Computed values

| Compound | Space group | Case | Theory | Remark | Result |
|---|---|---|---|---|---|
| free-standing HfO2 slab (parent phase: polar orthorhombic Pca21, orientation: (100), cation layers: 6) | - | polar c axis, coverage of 2 H2O per 25 Å² on each face | r2SCAN+rVV10 | not checked against measurements; sensitive to the arrangement of H; the k-mesh can miss a band edge | electron affinity (EA) based on the bulk conduction band edge, averaged over the top and bottom surfaces 1.25 eV |
| [Zn(C5H7O2)(OH)(H2O)3](aq) | - | octahedral, singlet, ligand bound by 2 carbonyl O; ligand, in any protonation state: acetylacetonate | ωB97M-V/SMD//B3LYP-D4 with no outer waters | - | energy of the highest occupied molecular orbital -8.633 eV; lowest unoccupied molecular orbital (LUMO) energy (state may be diffuse) 0.561 eV; ΔG_solv (implicit solvent) -138.1 kJ/mol; total dipole μ_tot 8.27 D |
| [IrCl5(H2O)]− in water | - | oct., spin mult. 2 | ωB97M-V/SMD//B3LYP-D4 with no outer waters | - | IAO partial charge of Ir 1.23 e; average net charge per Cl ligand from IAO population analysis -0.49 e; net charge of the inner-sphere water molecule in the intrinsic atomic orbital basis 0.20 e; maximum hydrogen IAO charge 0.441 e; Ir spin population 0.80 |
| gas-phase reaction ZrCl3(NEt2) → ZrHCl3 + EtN=CHMe | - | - | ωB97M(2)//PBE0-D3(BJ) | not checked against measurements; the saddle lies below the separated products | HTS − H_reactants at 298 K, single step 171.9 kJ/mol |
| Si | - | C_{i}–C_{Si} pair, charge -1, spin 1/2, about C2v symmetry, nucleus: C with 1 C at 1.44 Å and 2 Si at 1.85 Å, part of the defect, 1.44 Å from the atom with the most spin | r2SCAN on HSE06 geometries | in a test radical the isotropic part was over 25% off the all-electron value | ¹³C isotropic hyperfine parameter a_iso -12.9 MHz; dipolar part of the ¹³C hyperfine interaction, (A∥ − A_iso)/2 1.50 MHz |
| gaseous Mo(MeCp)(CO)2(NO)⁻ | - | doublet, anion of: dicarbonyl(methylcyclopentadienyl)(nitrosyl)molybdenum | ωB97X-D3(BJ) | - | Hirshfeld spin per CO 0.04; Hirshfeld spin population on the nitrosyl ligand 0.93 |
| Cd-doped monoclinic ZrO2 (P21/c) with Cd on 3.12% of cation sites and charge-compensating vacancies on 1.56% of O sites | - | fully relaxed, single Zr31CdO63 SQS | HSE06 on r2SCAN+rVV10 geometries | not checked against measurements | ΔE relative to the polar Pca2_1 phase -61.7 meV per formula unit |
| OH-terminated amorphous SiO2 (4.1 OH nm⁻²) | - | O atom (in CH3O3S; bonded to S, and to Si of the surface) of the adsorbed product of the step OH* + MeSO3H → O3SMe* + H2O, surface coverage 0.69 nm⁻² | PBEsol ΔSCF on r2SCAN+rVV10 geometries | its lab check passed, but had no case like this; one small patch, and a learned potential made the glass; the surface is metastable, as it has a lower form; the product may have lower forms | EB(O 1s) (adsorbate-free surface E_vac = 0, calibrated to one experimental line) 539.37 eV; oxygen 1s core-electron binding energy shift (ΔCEBE) from the same level in the substrate 1.21 eV |
| Zn-Si co-doped wurtzite AlN with 8.33% Zn and 8.33% Si on the cation sites | - | (0001) film, equibiaxial strain -3%, one SQS realization, cell contents Al40Zn4Si4N48 | PBEsol | the same calculation in r2SCAN+rVV10 missed its lab check | optical dielectric constant normal to the c-axis 4.63; ion-clamped dielectric constant parallel to c 4.98 |
| AlB2-type MgB2 | P6/mmm | - | HSE06 | not checked against measurements | ρλ along the a axis at constant λ 9.37 ×10⁻¹⁶ Ω m²; product of bulk resistivity and electron mean free path for current along c, with constant mean free path 10.6 ×10⁻¹⁶ Ω m²; directionally averaged resistivity–mean free path product, constant-λ approximation 9.75 ×10⁻¹⁶ Ω m² |
| bare (111) face of copper | - | (dimethylamino)dimethyl(octyl)silane adsorbed, 1.48 nm² surface unit cell | r2SCAN+rVV10 | crowded by its periodic images | molecular adsorption energy (negative if bound) -1.82 eV |
| TiBr4 on unpassivated TiN(100) | - | molecular adsorbate, areal density 0.86 nm⁻² | rev-vdW-DF2 | the same calculation in r2SCAN+rVV10 missed its lab check | adsorption energy E_ads (negative = exothermic) -3.79 eV |
| Gd,Sc-codoped polar orthorhombic (Pca2_1) ZrO2 with Gd on 3.12% and Sc on 3.12% of the cation sites and compensating vacancies on 1.56% of the O sites | - | fully relaxed, single Zr30GdScO63 SQS | r2SCAN+rVV10 | - | effective coordination number of O 3.4; average first-shell bond length of O 2.145 Å |
| (0001) surface of β-Si3N4 bearing 6.0 Si-H bonds and 6.0 NH groups per square nanometer | - | reaction N-H* + RuO4 → N-RuO3(OH)*, 10 Pa gas pressure, 1.50 nm² cell | transition-state theory on rev-vdW-DF2//r2SCAN+rVV10 | this method missed its lab check on sticking probabilities; an electron probably moves on adsorption; the product can fall back, so it assumes a further step that takes 1 s; with estimated vibrations | log10(r_net / s⁻¹) per site at 150 °C, competing reactions neglected -24.2; log10(r_net / s⁻¹) per site at 250 °C, competing reactions neglected -21.8; log10(r_net / s⁻¹) per site at 350 °C, competing reactions neglected -20.2; log10(r_net / s⁻¹) per site at 450 °C, competing reactions neglected -19.0 |
| bare tetragonal SrTiO3(001), TiO2-ended | - | etch step *Ti + *OH + HCl(g) → *Ti-Cl + H2O(g) (HCl turning OH into H2O, with its Cl going to Ti; once the site has reacted with 1 HCl), 1.21 nm² cell | ωB97M-V//r2SCAN+rVV10 | not checked against measurements; a barrierless path may exist; a better way to the gas may need less; the barrier may be largely the molecule's release from another site | effective barrier including desorption, defined as the largest rise from any state to a later state 1.36 eV |
| amorphous-phase InGaZnO4 | - | Zn atom (bonded to 4 O; 3.48 Å from the defect) at an O vacancy holding two H (charge 0; as two H on metals; the missing O was bonded to 2 In, 1 Ga and 1 Zn; nearest metals In at 2.1 Å, Zn at 2.2 Å, Ga at 2.3 Å, In at 2.6 Å and Zn at 3.0 Å) | r²SCAN | such values missed their lab check; a learned potential made the glass | ⁶⁷Zn quadrupole coupling C_Q (eQV_zz/h) -16.6 MHz; asymmetry parameter of the nuclear quadrupole interaction 0.81 |